DD-PBE0 on HSE06 geometries run on B1 MgO, Hg_Mg, charge +2, spin 1, about Oh symmetry, nucleus: Mg with 6 O at 2.05 to 2.16 Å, 3.05 Å from the atom with the most spin, mean of 12 alike (remark: the sign means little, as η is near 1) finished: ²⁵Mg nuclear quadrupole coupling constant = 2.43 MHz